DFT results

At the transition-state theory on HSE06-D3(BJ)//r2SCAN+rVV10 with a ωB97M-V cluster correction level, the etch step (*O)2SiF(OH) + HF(g) + NH3(g) → (*O)2SiF2 + H2O(g) + NH3(g) (HF replacing OH, with NH3 as the proton's relay) on (0001)-oriented α-quartz (SiO$_2$) with 9.7 × 10¹⁴ geminal surface hydroxyls per cm² (cell area 1.44 nm²) (remark: r2SCAN+rVV10 missed its lab check on barriers; a higher saddle may lie on the way; a lower adsorbed state, with the proton already passed, may exist; a proton is already shared or passed in the adsorbed state; the products lie above the transition state; the saddle covers only a later part of the step; the saddle may be that of another motion) shows a common logarithm of the rate coefficient in s⁻¹ for crossing the barrier from the adsorbed state at 25 °C of 4.9, a common logarithm of the rate coefficient in s⁻¹ for crossing the barrier from the adsorbed state at 250 °C of 8.9 and a common logarithm of the rate coefficient in s⁻¹ for crossing the barrier from the adsorbed state at 600 °C of 11.1. According to transition-state theory on ωB97M-V//r2SCAN+rVV10, the reaction SiH4(g) + H* → SiH3* + H2(g) (exchange with a surface group; the molecule's Si atom gives one of its own H atoms to the leaving group, and takes the surface's) at a surface Si atom on H-terminated Si(110) (1.25 nm² supercell) (remark: not checked against measurements) has a base-10 logarithm of the per-site rate (s⁻¹, per free site) of barrier crossing from the gas at 1 Torr and 400 °C of -11.7, a base-10 logarithm of the per-site rate (s⁻¹, per free site) of barrier crossing from the gas at 1 Torr and 600 °C of -7.6, a base-10 logarithm of the per-site rate (s⁻¹, per free site) of barrier crossing from the gas at 1 Torr and 800 °C of -5.0 and a base-10 logarithm of the per-site rate (s⁻¹, per free site) of barrier crossing from the gas at 1 Torr and 1000 °C of -3.2. At the transition-state theory on r2SCAN+rVV10 level, MoCl5 adsorbed on a full inhibitor layer of pyrrole (bound by pyrrole → C4H4N* + ½ H2; 4.6 per nm²) on bare Mo(110) surface (surface cell area 1.54 nm²) (remark: not checked against measurements; each molecule is taken to wait as the bound ion; the adsorbed precursor is ionized, so this holds only at about one per cell; with estimated vibrations) shows an Arrhenius E$_{des}$ for intact molecular desorption at 400 °C of 2.16 eV, a log10 of the prefactor of molecular desorption in s⁻¹ at 400 °C of 16.8, a lg(k$_{des}$/s⁻¹), molecular desorption, T = 250 °C of -4.0, a lg(k$_{des}$/s⁻¹), molecular desorption, T = 400 °C of 0.6 and a lg(k$_{des}$/s⁻¹), molecular desorption, T = 550 °C of 3.6. At the r2SCAN on r2SCAN+rVV10 geometries level, a Cl atom (in BCl; bonded to B) of reacted BCl3 (split into BCl (on Co) and 2 × Cl (on Co)) on pristine Co(0001) (coverage 1.19 × 10¹⁴ cm⁻²) (remark: other products may be lower) shows a ground-state QTAIM charge of Cl of -0.70 e, a net Bader charge of the core-ionized chlorine atom, core-hole charge included of -0.07 e and an increase in the adsorbate's Bader electron population with the core hole (an overestimate of the charge transfer) of 0.83. At the vdW-DF2 level, acetone adsorbed on bare CoSi2(111), ending in a Si-Co-Si trilayer (intact molecule, surface coverage 0.91 nm^-2) (remark: a bond of the surface opens) shows a shortest O-Si bond length between adsorbate and surface of 1.70 Å. At the LDA on r2SCAN+rVV10 geometries level, a free-standing (101) film of 3 cation layers cut from non-polar orthorhombic (Pbcn) Hf0.5Zr0.5O2 (indexed on a 4.9 × 5.7 × 5.2 Å cell, Hf and Zr in alternate planes, bare) (remark: not checked against measurements; the film left that phase as it relaxed, and what it became depends on the search) shows a surface excess energy per unit area relative to the parent crystal, averaged over both sides of 1.417 J/m², a ΔE vs. bulk monoclinic (P21/c) of 1400.6 meV per cation and an abs(E$_{vac}$(top face) − E$_{vac}$(bottom face)) of 0.06 eV. According to HSE06 (relaxed in HSE06) + transition-state theory with r2SCAN prefactors, interstitial H in amorphous In-Ga-Zn oxide (In:Ga:Zn = 2:1:3) (mean over sites) (remark: a learned potential made the glass; not checked against measurements) has a log₁₀ Γ (Γ in s⁻¹), minimum-barrier O-to-O proton hop, charge +1, T = 100 °C of 6.6, a log₁₀ Γ (Γ in s⁻¹), minimum-barrier O-to-O proton hop, charge +1, T = 250 °C of 8.2 and a log₁₀ Γ (Γ in s⁻¹), minimum-barrier O-to-O proton hop, charge +1, T = 400 °C of 9.3. According to HISS, near-interfacial H_i defect in an a-ZrO$_2$/a-Al$_2$O$_3$ stack (d = 0.6 Å from interface 1 into a-Al$_2$O$_3$, bonding: 1 O (q = +1), 2 Zr (q = -1)) (remark: one site in one model; shallow levels aren't counted) has a q(E$_F$ = E$_{VBM}$), a-ZrO$_2$ of 1 e and a stable charge state at the CBM of amorphous ZrO$_2$ of -1 e. At the B3LYP-D4/C-PCM level, the second intermediate in the aqueous cleavage of the Si-Ge bond of Si(GeH3)(OH)2-GeH3 (a cluster model of SiGe) by OH⁻ with N(CH3)4⁺ (3 further explicit waters, etchant at 1 mol/L, its parts already together, associative path; at this point: with the bond broken and a new group on the center) shows a Si–Ge_LG distance (LG: leaving group) of 4.443 Å. According to HSE06 on r2SCAN+rVV10 geometries, a Pca2_1 HfO$_2$ (001) slab in vacuum (6 cation layers) (polar axis ∥ c, HCl coverage of 2 per 26 Å² cell on each face, face signs from as-cut P) (remark: not checked against measurements; the film left that phase as it relaxed, and what it became depends on the search; sensitive to the arrangement of H; the k-mesh can miss a band edge) has an ionization energy at the positive polar face of 8.55 eV, an ionisation energy I of the surface with negative bound charge of 8.56 eV, a χ (P⁺ surface) of 3.53 eV, an E$_{ea}$ (negatively polarised face) of 3.55 eV and a calculated bandgap energy (counting any surface states) of 5.02 eV. At the LAK ΔSCF on r2SCAN geometries level, a hydroxyl's O at interstitial H (charge +1) in a-GaZnO (Ga:Zn = 1:2) (remark: a learned potential made the glass; most sites include a lasting rearrangement of the glass) shows a 1σ scatter in ΔE$_B$(O 1s) over 8 sites of 0.56 eV. According to LAK on r2SCAN geometries, a Ga atom (bonded to 4 O; 3.73 Å from the defect) at an O vacancy holding one H (charge -1; as H on metal; the missing O was bonded to 2 In and 2 Zn; nearest metals In at 1.5 Å, In at 2.1 Å, Zn at 2.5 Å, Zn at 2.6 Å and Ga at 3.9 Å) in InGaZnO$_4$ in a low-density amorphous state at 5.24 g/cm³ (remark: such values missed their lab check; a learned potential made the glass; metals trap two of the electrons, and in HSE06 such forms are almost never as stable as charge +1) has a ⁷¹Ga C_Q of 14.1 MHz. At the r2SCAN level, an In atom (neighbours O at 2.10, 2.11, 2.16, 2.17 and 2.22 Å; nearest metal In at 3.15 Å; 2.14 Å from the defect) at an O vacancy (charge +2; the missing O was bonded to 4 In; nearest metals In at 2.1 Å, In at 2.5 Å, In at 2.6 Å, In at 2.7 Å and Zn at 3.6 Å) in a-InGaZnO (In:Ga:Zn = 2:1:1) (remark: not checked against measurements; a learned potential made the glass; without the cell's charged background, about 0.2 eV higher per unit of positive charge; with the core hole its sign may differ) shows an In 1s binding energy shift in the initial-state approximation, relative to the In mean in the pristine film of 0.58 eV and an initial-state indium 1s core-electron binding energy minus that of the same atom without the defect of 0.85 eV. According to rev-vdW-DF2, the elementary step CH$_2$CHCHC* → CHCHCHC* + H* over the silicon-terminated (021) facet of C49-phase TiSi$_2$ (axis convention a < c < b) (remark: not checked against measurements) has a ΔE$_{rxn}$ (species adsorbed separately) of 0.06 eV. According to r2SCAN+rVV10, distorted cubic TaN(100), bare, with adsorbed C$_2$H$_2$ (intact molecule, surface coverage 0.65 nm^-2) (remark: the thin slab distorts; the surface is metastable, as it has a lower form; a bond of the surface opens) has a ΔΦ$_{ads}$ of 0.10 eV. According to PBE0-D3(BJ)//ωB97X-D3(BJ), dissociative ionization of gaseous MoOCl(NH$_2$) into MoO(NH$_2$) + Cl⁺ + 2 e⁻ by electron impact (remark: not checked against measurements; a ground state's spin is unsure) has a 0 K thermochemical limit for the reaction of 17.37 eV. According to r2SCAN+rVV10//rev-vdW-DF2, the reaction Ru(dmbd)(CO)2* → Ru(dmbd)(CO)* + CO* on Ru/Si-terminated CsCl-type RuSi(110) (dmbd: 2,3-dimethylbutadiene) (remark: the same calculation in rev-vdW-DF2 missed its lab check) has a transition-state energy relative to the adsorbed reactant of 0.13 eV. At the scalar-relativistic MP2 level, a pair of neutral Ar and Hf atoms in vacuum (lowest electronic state obtained, classical binary collision, repulsive part of the potential only, energy in the centre-of-mass frame) (remark: not checked against measurements) shows a transport cross section at 100 eV of 4.29 Å², a transport cross section at 300 eV of 2.58 Å² and a transport cross section at 1000 eV of 1.37 Å². According to transition-state theory with Eckart tunneling on ωB97M-V//ωB97X-D3(BJ), the metathesis reaction HfCl$_4$ + SiH$_2$Cl$_2$ → HfHCl$_3$ + SiHCl$_3$ in the gas phase (remark: not checked against measurements; a lower saddle may exist) has a log10 of the per-collision reaction probability at 100 °C in the high-pressure limit of -20.5, a log10 of the per-collision reaction probability at 200 °C in the high-pressure limit of -17.4, a log10 of the per-collision reaction probability at 300 °C in the high-pressure limit of -15.3 and a log10 of the per-collision reaction probability at 400 °C in the high-pressure limit of -13.9. At the HSE06 at r2SCAN's lattice level, a substitutional N impurity at the O site in monoclinic zirconium(IV) oxide (defect charge -1, O site with CN = 4, C1 point symmetry) shows a mean separation of the defect's nitrogen atom from 4 neighbouring zirconium atoms of 2.152 Å. According to B2GP-PLYP-D3(BJ)//ωB97X-D3(BJ), gaseous Rh(OAc)2 (name: bis(acetato)rhodium) (remark: not checked against measurements; a ground state's spin is unsure) has an AIE of 8.52 eV. According to r2SCAN, Mo_Zr in a-Ni$_{50}$Zr$_{50}$ (mean value over the sites sampled) (remark: not checked against measurements; a learned potential made the glass; only 1 site gave a value; sites were chosen for an easy hop of the host's atom) has a solute–vacancy binding energy for an adjacent Zr vacancy (positive = attraction) of -0.12 eV and a hopping barrier to a neighbouring vacant Zr site of 0.94 eV. According to r2SCAN+rVV10, wz-Al$_{0.67}$Sc$_{0.33}$N with a cation-site In concentration of 4.17% (0 GPa, Al$_{30}$Sc$_{16}$In$_2$N$_{48}$ quasirandom supercell, single configuration) has a longitudinal acoustic velocity along c (open circuit) of 8.50 km s⁻¹. At the HSE06 on r2SCAN geometries level, interstitially incorporated Mg in amorphous Al$_2$SiO$_5$ (charge q = +2, E$_F$ − E$_{VBM}$ = E$_g$/2, mean of the per-cell minimum-energy sites) (remark: not checked against measurements; a learned potential made the glass) shows a solution energy relative to a free magnesium atom of -4.08 eV.